We ran HSE12s+SOC on cubic CaIn (space group #221) and found that its atomic volume is 28.9 Å^3/atom.

We ran DFT (PBEsol) on tetragonal CoFe3Ta4 (space group #139) and found that its atomic volume is 13.9 Å^3/atom.